Computed values

Crystal & Symmetry & Case & Method & ΔH$_{f}$ [eV per atom] \\
\hline
Sc$_{35}$IrSb$_{18}$P$_{18}$ & P3m1 & - & r2SCAN meta-GGA & -1.34 \\
SrAuIn2 & Cmcm & - & r2SCAN meta-GGA & -0.64 \\
Ho2Tl3 & P4/m & - & r2SCAN meta-GGA & -0.38 \\
ScGe$_{2}$ & Cmcm & - & r²SCAN+rVV10 & -0.61 \\
Ti$_{3}$GeN & Cmcm & - & r²SCAN+rVV10 & -1.31 \\
Zr27BC27 & P3m1 & no spin & r2SCAN meta-GGA & -0.94 \\
Ca7AgV8O16 & C2 & - & HSE06 hybrid DFT & -2.59 \\
Zr$_{2}$In$_{3}$ & P4/m & - & r²SCAN+rVV10 & -0.44 \\